Computed values

At the r²SCAN+rVV10 level, the (100) surface of MgY2Ga2 in P4/mbm (14.6 Å film) shows an electronic DOS in a window of about ±0.2 eV centered on the Fermi energy of 0.722 states/eV per atom.
According to PBEsol, a neutral Cu vacancy (next to 1 Au, 1 Cu and 6 Sn) in CoAu2Cu3Sn6 in P3m1 (36-atom cell, from the pure elements) has a ΔEf of 0.36 eV.
According to PBEsol+D3(BJ), AlGaS2F2 in Pm has a computed Eg of 3.45 eV.
According to r²SCAN, intermetallic Hf3Al2(100) surface in P42/mnm (11.2 Å thick layer) has a mean distance to the closest neighbouring atom of 2.761 Å, a separation of the film's two opposite outermost atomic planes of 10.26 Å and a minimum distance between any two atoms of 2.597 Å.
At the r²SCAN level, Au4Zn in R-3m shows a mean atomic volume of 16.9 Å³/atom.
At the PBEsol level, a Sb-on-Sn substitution (site 4 of 5) in Sn7Ge2Si7 in P2 (sublattice concentration 1/14) shows an electronic DOS in a window of about ±0.4 eV centered on the Fermi energy of 0.190 states/eV per atom.
According to MS0, Mg substituting for Ca in Ca2Rh3Pt in R-3m (1 in 8) has an electronic DOS in a window of about ±0.4 eV centered on the Fermi energy of 0.726 states/eV per atom.
At the PET-OMat-S (machine-learned potential) level, intermetallic VW3Pd2 in P4mm shows a mean atomic volume of 15.4 Å³/atom.
At the r²SCAN level, a neutral Ir vacancy in Sc5IrPt4 in P4/mmm (40-atom cell) shows an average outward relaxation of the first-neighbor shell around the defect of -0.030 Å and a largest host-atom relaxation distance of 0.073 Å.
At the BLYP level, the (110) surface of Ba2SrSeO6 in Fm-3m (11.8 Å film) shows a conduction band minimum below the vacuum level of 1.91 eV.
According to MS-PBEl, the (001) facet of zirconium niobium carbide (Zr2Nb2C3) in C2/m (5.3 Å thick layer) has a vacuum work function of 3.46 eV.
According to r²SCAN, a neutral vacant Ru site (site 2 of 3) in intermetallic Sc4Ru3Pd in P4/mmm (32-atom supercell) has an average outward relaxation of the first-neighbor shell around the defect of 0.034 Å and a largest host-atom relaxation distance of 0.035 Å.
According to vdW-DF2, BaSrSn4O6 in Amm2 has an enthalpy of formation of -2.11 eV/atom.
At the PBEsol level, Nb shows an electronic DOS in a window of about ±0.4 eV centered on the Fermi energy of 1.438 states/eV per atom.
According to r²SCAN+SOC, HgZnSeTe(100) surface in Pmn21 (6.4 Å thick layer) has a conduction band minimum below the vacuum level of 3.91 eV.
At the r²SCAN+rVV10 level, intermetallic Co5Ni(10-10) surface in P-62m (7.4 Å thick layer) shows a magnetization M of 1.70 Bohr magnetons per atom.
According to LDA, a neutral vacant Pd site in palladium copper gallium oxide (PdCuGaO4) in Imma (vs. pure elements, 28 atoms/cell) (remark: doubtful: it includes the strain energy of another functional's geometry) has a ΔEf of 3.63 eV.
According to HSE06, In7N3P3As in Cm has an electronic DOS in a window of about ±0.4 eV centered on the Fermi energy of 0.027 states/eV per atom.
According to r²SCAN+rVV10, a Sb-on-Se substitution in HgAl2SeTe3 in P1 (sublattice concentration 1/5) has a M_tot per cell of 1 Bohr magnetons and a maximum site-projected spin moment of 0.329 Bohr magnetons.
At the r²SCAN level, stishovite (SiO2) in P42/mnm shows a direction-averaged hole mass mh (harmonic mean) of 1.242 m_e.
At the HSE06 level, iron palladium aluminum boride (Fe2PdAl2B2) in Cmmm (remark: doubtful: it includes the strain energy of another functional's geometry) shows an enthalpy of formation of -0.40 eV/atom.
According to HSE06, intermetallic HfTiAg2(110) surface in P4mm (4.7 Å thick layer) has a computed Eg of 0.00 eV.
According to PBEsol, a neutral Co-on-Se antisite in CoPSe in P213 (48-atom cell, from the pure elements) has a ΔEf of 3.38 eV.
At the HISS+SOC level, a neutral S-on-Se antisite (site 1 of 7) in Cd6Zn2SSe7 in P3m1 (48-atom supercell) shows a computed max. energy gap near EF of 1.834 eV and a computed energy separation between the highest filled and lowest empty states of 1.834 eV.
According to PBEsol, Pb substituting for Bi in AgBiF4 in I41md (1 in 4) has a computed max. energy gap near EF of 2.899 eV and a computed energy separation between the highest filled and lowest empty states of 0.000 eV.
At the HISS level, orthorhombic CrB(100) surface (8.7 Å thick layer) shows a computed Eg of 0.00 eV. Experiment gives bulk CrB (orthorhombic, Bf type, Cmcm) a band gap of 0 eV (metallic, no gap).
At the HSE06 level, an As-on-Ni substitution in zirconium nickel silicide (ZrNi2Si2) in I4/mmm (sublattice concentration 1/10) shows an electronic DOS in a window of about ±0.4 eV centered on the Fermi energy of 0.283 states/eV per atom.
According to MACE-MPA-0 (machine-learned potential), intermetallic Ti2Ni2CuAl5 in P4/mbm has an enthalpy of formation of -0.44 eV/atom.
According to MACE-MPA-0+D3(BJ) (machine-learned potential), a Zn-on-Sc substitution in wolframite-type ScTaO4 (sublattice concentration 1/4) has a substitutional energy of 6.84 eV.
According to HSE06, a neutral Rb interstitial in cesium rubidium bromide (Cs3RbBr4) in I4/mmm (vs. pure elements, 32 atoms/cell) (remark: doubtful: it includes the strain energy of another functional's geometry) has a ΔEf of 2.06 eV.
At the r²SCAN+SOC level, intermetallic W4Rh5Zn(101) surface in P4/mmm (8.2 Å thick layer) (remark: doubtful: it includes the strain energy of another functional's geometry) shows an E_surf of 3.00 J/m^2.
At the PBEsol level, a neutral Cr-on-Nb antisite in CrNbCN in P4/mmm (vs. pure elements, 32 atoms/cell) shows a ΔEf of 1.68 eV.